AsGe$_{2}$PRu$_{4}$Sr$_{2}$ [Amm2, #38] was studied in r2SCAN (remark: doubtful), where its density of states N(E) averaged over approximately E$_{F}$ ± 0.2 eV equals 0.424 states/eV per atom. GeNa$_{2}$PbSe$_{4}$ [Cm, #8] was studied in PBEsol, where its volume equals 24.4 Å^3/atom. Within PBEsol, AlBiGaP [Cc, #9] is found to have an E$_{form}$ of -0.16 eV atom⁻¹. Within PBEsol, In$_{2}$N$_{3}$Sc [P$\bar{3}$m1, #164] (ε$_{biax}$ = -1% in the (0001) plane) is found to have an elastic strain energy of 3.434 meV atom⁻¹ and an avg. in-plane stress (+ = tension) of -4.375 GPa.